Calculated properties

r2SCAN+rVV10 run on ZnRu2N6H18Br7 [#11] finished: volume = 13.4 Å3/atom
r2SCAN run on AlTi4Ge6Si [#119] finished: distance between the nearest aluminum and germanium atoms = 2.58 Å, NN Ge–Ge separation = 2.58 Å, distance between the nearest germanium and silicon atoms = 2.58 Å, distance between the nearest titanium and germanium atoms = 2.62 Å
r2SCAN run on yttrium scandium neptunium oxide YSc2NpO8 [#65] finished: E_f = -3.37 eV per atom
r2SCAN run on zirconium tantalum nitride ZrTa2N [#129] finished: N_4d(EF) of Zr in states/(eV·Zr atom) = 0.56, N_5d(EF) of Ta in states/(eV·Ta atom) = 0.75, N_2p(EF) of N in states/(eV·N atom) = 0.076
r2SCAN+rVV10 run on mercury thallium oxide Hg3Tl4O2 [#12] finished: interband part of Im ε(ω) at a photon energy of 0.5 eV = 17, interband part of Im ε(ω) at a photon energy of 0.75 eV = 9.4, interband part of Im ε(ω) at a photon energy of 1 eV = 9.5, interband part of Im ε(ω) at a photon energy of 1.25 eV = 11, interband part of Im ε(ω) at a photon energy of 1.5 eV = 16, interband part of Im ε(ω) at a photon energy of 2 eV = 17
r2SCAN run on Ba2CoIrGa6 intermetallic [#166] finished: bulk modulus B = 81 GPa
r2SCAN run on WMo3 intermetallic [#8] (remark: metallic, and in good metals electrons carry most of the heat) finished: B/G ratio = 2.08, longitudinal wave speed cL = 6.11 km/s, vt = 3.31 km/s, average sound speed v_avg = 3.69 km/s, ΘD = 439 K, minimum lattice contribution to the thermal conductivity = 1.1 W/(m K)
r2SCAN run on PdK2H2F8 [#14] finished: 3p-projected electron count per K site in the occupied bands = 6.0, centroid of the occupied K 3p PDOS (E_VBM = 0) = -10.03 eV, 4d-projected electron count per Pd site in the occupied bands = 7.5, centroid of the occupied Pd 4d PDOS (E_VBM = 0) = -3.35 eV, 1s-projected electron count per H site in the occupied bands = 0.3, centroid of the occupied H 1s PDOS (E_VBM = 0) = -6.50 eV
HSE06 run on cobalt manganese sulfide Co3MnS4 [#215] finished: calculated Eg (direct) = 2.36 eV
r2SCAN+rVV10 run on Ta2CSe2 [#166] finished: lightness in the CIE L*a*b* color space = 64, CIE a* = 8, yellowness (b*) = 2, colour coordinate C* (CIELAB) = 9
r2SCAN run on lithium silver sulfide Li3AgS2 [#72] finished: volume = 17.2 Å3/atom
r2SCAN run on Co2Rh3Pt3 intermetallic [#47] finished: size of the spin moment per cobalt atom with spin-orbit interaction included = 2.27 Bohr magnetons, size of the spin moment per rhodium atom with spin-orbit interaction included = 0.58 Bohr magnetons, size of the spin moment per platinum atom with spin-orbit interaction included = 0.20 Bohr magnetons, total spin magnetic moment with spin-orbit coupling = 6.56 μB per formula unit
r2SCAN run on V4SbS8 [#216] finished: average QTAIM atomic volume of V = 9.7 Å3, average QTAIM atomic volume of Sb = 23.0 Å3, average QTAIM atomic volume of S = 24.4 Å3
r2SCAN+rVV10 run on La3GeSe2 [#71] finished: volume = 29.1 Å3/atom
r2SCAN run on sodium platinum hydride Na2PtH8 [#12] finished: conduction-band effective mass = 0.50 m_0
r2SCAN run on BaZnSiO4 (barium zinc orthosilicate) [#173] finished: 5p-projected electron count per Ba site in the occupied bands = 5.9, centroid of the occupied Ba 5p PDOS (E_VBM = 0) = -10.40 eV, 3d-projected electron count per Zn site in the occupied bands = 9.9, centroid of the occupied Zn 3d PDOS (E_VBM = 0) = -3.93 eV, 3p-projected electron count per Si site in the occupied bands = 0.9, centroid of the occupied Si 3p PDOS (E_VBM = 0) = -3.64 eV